First-principles data

With rev-vdW-DF2 on r2SCAN+rVV10 geometries, we obtain for the reaction Si-O + HBr → Si-Br + H-O of one molecule with one Si-O bond in amorphous SiOCN with 11 at.% H (Si40O40N18C10H14 model) (one typical scissile bond of 1.61 Å, first coordination shell of the attacked Si: 2 O, 1 N, 1 C, of the leaving O: 2 Si subtending 152°) (remark: barely checked against measurements; the glass is a bond-switching model; probably about 0.2 eV too low, to judge by coupled cluster on molecules; the attacked bond doesn't fully break) a transition-state energy relative to the gas-phase molecule and pristine glass of 1.82 eV and an energy barrier relative to the most stable pre-reaction complex at the bond of 2.33 eV. With ωB97M-V/SMD//B3LYP-D4, we obtain for the wet-etch step in which HF in water breaks the Si-O bond of the SiO2 cluster model SiF3-OSiH3 (4 additional explicit H₂O, etchant at 1 mol L⁻¹, associative reaction path) (remark: this method missed its lab check) an electronic energy of TS4 (Si–O bond cleavage) relative to the separated reactants of -50.6 kJ mol⁻¹ and an electronic energy of the product complex relative to the isolated reactants of -77.5 kJ mol⁻¹. Calculations on an O atom (bonded to 3 In; 3.41 Å from the defect) at an O vacancy (charge +2; the missing O was bonded to 2 Ga; nearest metals Ga at 2.2 Å, Ga at 2.7 Å, Ga at 2.9 Å, In at 3.4 Å and In at 3.5 Å) in amorphous In-Ga-O with In:Ga = 1:2 with HSE06 on r2SCAN geometries (remark: such values missed their lab check; a learned potential made the glass) yield a ¹⁷O quadrupole coupling constant (C_Q) of 5.04 MHz. Calculations on the splitting of adsorbed Ta(CH3O)4(NH2) into adsorbed Ta(CH3O)4(NH) and one hydrogen adatom on the nitrogen-terminated (10-11) plane of epsilon-phase TaN with optB88-vdW//rev-vdW-DF2 (remark: the same calculation in rev-vdW-DF2 missed its lab check; a bond is so stretched that an adsorbate may be little more than its pieces) yield a forward activation barrier from the adsorbed reactant of 1.16 eV. Calculations on randomly placed Ni atoms on Rh sites in RhAl in Pm-3m (2.8 per 100 lattice sites, or 6% of the Rh sites) with GGA-PBEsol yield a theoretical density of 8.08 g/cm3 and a relative volume difference from the pristine crystal with the same number of sites (uncertain by 0.5 percentage points or more) of -0.2 %. Calculations on an O atom (bonded to 1 In and 2 Ga at 1.87 to 2.21 Å) in InGaZnO4 (amorphous, quench rate = 3 K/ps) (undefected host, quenched structure no. 6) with r2SCAN with semicore states (remark: such values missed their lab check; a learned potential made the glass) yield a ¹⁷O quadrupole coupling constant (C_Q) of 2.88 MHz. Calculations on Cu on Cd's site in zinc-blende CdTe in F-43m (net spin 1 μB at charge 0 and 0 μB at charge -1) with HISS + one-dimensional multiphonon theory with HSE06 coupling (remark: from an extrapolated curve; near or past the s-wave limit, so it only shows fast capture; such values missed their lab check badly, and real capture can be far faster) yield a direct multiphonon hole capture cross-section at 300 K, charge state -1 of 2.8e-13 cm². Calculations on the O interstitial near the SiO2/4H-SiC(11-20) interface (amorphous SiO2 layer, 0.8 Å away from interface 2, bonded to 3 silicon atom(s) when the charge is +2 and 2 when it is -2) with TASK (remark: one site in one model; shallow levels aren't counted; includes a wider rearrangement of the stack; involves a charge that breaks a bond of the interface's own; probably a metastable form; the defect moves or rebonds away from this site; its depth differs with its charge) yield a trap charge state in equilibrium with E_F at E_v of 4H-SiC of 2 e.